DFT results

aqueous species Ga(C4H4O5)(H2O)3⁺, octahedral, singlet, ligand bound by 1 alcohol OH and 2 carboxyl O, protonated at coordinated alcohol O; ligand, in any protonation state: L-malate | ωB97M-V/SMD//B3LYP-D4 with no outer waters | lowest Wiberg bond order from Ga to the ligand's carboxyl O 0.46 | highest Wiberg bond order from Ga to the ligand's carboxyl O 0.49 | Wiberg bond order from Ga to the ligand's alcohol OH 0.33 | lowest Wiberg bond order from Ga to water 0.38 | highest Wiberg bond order from Ga to water 0.40